Computed values

BaFeRhAs2 (I-4m2) by r2SCAN => formation energy from the elements -0.77 eV per atom
AgAuS3 (No. 14) by r2SCAN => hull distance 96 meV atom⁻¹, cohesive energy of the solid 3.03 eV per atom, volumetric mass density 5.90 g/cc, formation energy per atom including spin-orbit coupling 0.004 eV per atom
CoCu2HoO7Ra2 (No. 47) by r2SCAN+U => CBM effective mass 0.68 m₀
HfNi10Sc (No. 47) by r2SCAN => Fermi-level density of states g(EF) in the presence of SOC 0.73 per eV per atom, cohesive energy per atom with spin-orbit coupling (SOC) 4.90 eV per atom
Rb2S7Sb4 (No. 14) by HSE06 => calculated band gap 1.86 eV
Ca2Ga3GeRh4 (No. 115) by r2SCAN => Ca-3d N(EF) per eV per Ca atom 0.21, Rh-4d N(EF) per eV per Rh atom 0.37, Ga-4s N(EF) per eV per Ga atom 0.055, Ga-4p N(EF) per eV per Ga atom 0.32, Ge-4s N(EF) per eV per Ge atom 0.053, Ge-4p N(EF) per eV per Ge atom 0.43
Pb3Y (No. 221) by r2SCAN => 4d-projected electron count per Y site in the occupied bands 2.0, EF-referenced center of mass of the occupied Y 4d partial DOS -2.44 eV, 6s-projected electron count per Pb site in the occupied bands 1.7, EF-referenced center of mass of the occupied Pb 6s partial DOS -8.52 eV, 6p-projected electron count per Pb site in the occupied bands 2.4, EF-referenced center of mass of the occupied Pb 6p partial DOS -2.77 eV
GaGeScZn (No. 47) by r2SCAN => elastic modulus c44 36.3 GPa, elastic modulus c55 23.7 GPa, elastic modulus c66 41.7 GPa
CdCl6FeRb2 (No. 12) by r2SCAN+U+rVV10 => formation energy from the elements -1.71 eV per atom
HfN4SrZr2 (No. 160) by r2SCAN => volume-specific absorption cross-section σ_abs/V of a small sphere in H₂O (400–700 nm) 34 μm²/μm³, volume-specific absorption cross-section σ_abs/V of a small sphere in H₂O (700–1350 nm) 7.7 μm²/μm³
B6N6H10 (C2/c) by r2SCAN with spin–orbit coupling => VB spin splitting 0.00 meV, k-linear spin-splitting coefficient of the valence band 0.00 eV Å, conduction-band spin splitting 0.00 meV, conduction-band spin-splitting constant α 0.00 eV Å
Na2AgP2O7 (C2/c) by r2SCAN => largest magnetic moment from the spin density integrated over an atomic sphere 0.47 μ_B, average spin splitting in the highest 1 eV of occupied states 0.016 eV, mean spin splitting ⟨ΔEs⟩ of the empty bands (lowest 1 eV) 0.011 eV, energy of the most stable non-altermagnetic spin configuration with respect to the most stable altermagnetic one -0.1 meV per magnetic atom
Al3Pu (No. 221) by r2SCAN => DOS at EF 0.80 per eV per atom
huntite-type lanthanum iron borate by HSE06 => calculated band gap 3.69 eV
CsKS3Sn (No. 12) by r2SCAN => r²SCAN energy gap without spin-orbit interaction 2.80 eV
CaSi2B2O8 (Pnma) by r2SCAN => density of states effective mass for electrons 0.54 m₀, effective density of states for electrons at room temperature 1e+19 cm^-3, splitting between the lowest and second-lowest conduction bands 0.69 eV, hole effective mass mh* 15 m₀, mh* (DOS) 16 m₀, Nv at room temperature 1.5e+21 cm^-3
GeNi6Pt5 (No. 71) by r2SCAN => Ni-projected spin moment magnitude from a calculation with spin-orbit coupling 0.79 μ_B, total ms (with SOC) 5.75 μB per formula unit
PPt5Tl (No. 123) by r2SCAN => mean atoms-in-molecules (AIM) charge on Pt -0.21 e, mean atoms-in-molecules (AIM) charge on Tl 0.72 e, mean atoms-in-molecules (AIM) charge on P 0.36 e
yttrium oxyselenide (No. 164) by HSE06 => calculated band gap 3.18 eV
AuBa2Pt3Sn4 (No. 115) by r2SCAN => mean atoms-in-molecules (AIM) charge on Ba 1.31 e, mean atoms-in-molecules (AIM) charge on Pt -1.24 e, mean atoms-in-molecules (AIM) charge on Au -0.83 e, mean atoms-in-molecules (AIM) charge on Sn 0.48 e
Br2Cl3Np (No. 44) by r2SCAN+rVV10 shifted to the HSE06 gap => static refractive index n(0) 1.92, optical permittivity ε_opt 3.68, refractive index at a wavelength of 589 nm 2.20, birefringence in the long-wavelength limit 0.268, birefringence (λ = 589 nm) 0.532, energy at which direct absorption first reaches 1 per micrometre 2.13 eV
C5H15Cl2NPW (No. 2) by r2SCAN+rVV10 => elastic modulus c44 5.1 GPa, elastic modulus c55 4.3 GPa, elastic modulus c66 4.2 GPa, elastic modulus c14 -0.3 GPa, elastic modulus c15 1.2 GPa, elastic modulus c16 1.4 GPa
Br5LiRbSc (No. 15) by r2SCAN with spin–orbit coupling => band gap Eg including spin-orbit coupling (r2SCAN) 3.25 eV
FPrS (No. 129) by r2SCAN => mean Pr Bader volume 17.5 Å3, mean S Bader volume 25.9 Å3, mean F Bader volume 12.0 Å3
C9H9ClN4O (P-1) by r2SCAN+rVV10 => 2p-projected electron count per N site in the occupied bands 3.4, band center ε_2p − E_VBM of occupied N states -5.45 eV, 3p-projected electron count per Cl site in the occupied bands 5.1, band center ε_3p − E_VBM of occupied Cl states -3.28 eV
Ca2GaMg3Pt2 (No. 8) by r2SCAN => K0 55 GPa
MgO6Pd3 (No. 65) by HSE06 => calculated band gap 1.34 eV
Mn3Nb5 (No. 123) by r2SCAN => 4d-projected electron count per Nb site in the occupied bands 4.2, EF-referenced center of mass of the occupied Nb 4d partial DOS -2.53 eV, 3d-projected electron count per Mn site in the occupied bands 5.9, EF-referenced center of mass of the occupied Mn 3d partial DOS -1.94 eV
InIr5Mg6 (No. 65) by r2SCAN => calculated band gap 0.00 eV
MgH2P2O6·4H2O (No. 2) by r2SCAN+rVV10 => shear modulus of elasticity 14.7 GPa, Young modulus 39.4 GPa, transverse contraction ratio 0.34, volumetric mass density 2.05 g/cc, bulk modulus (K) 35.0 GPa, universal elastic anisotropy index 4.3
Ga3Rh4Zr2 (No. 12) by r2SCAN (remark: elastically unstable) => elastic modulus c44 -29.3 GPa, elastic modulus c55 53.6 GPa, elastic modulus c66 74.1 GPa, elastic modulus c15 20.6 GPa, elastic modulus c25 -11.1 GPa, elastic modulus c35 -31.8 GPa
SbSe8Zr3 (No. 166) by r2SCAN+rVV10 => ωp 1.78 eV, vF,rms 4.26 ×10⁵ m/s, bulk resistivity × electron mean free path 68.1 ×10⁻¹⁶ Ω m², minimum unscreened plasma frequency 0.45 eV, largest principal plasma frequency 2.16 eV, product of bulk resistivity and mean free path (ρ0λ) along the optimal axis 46.5 ×10⁻¹⁶ Ω m²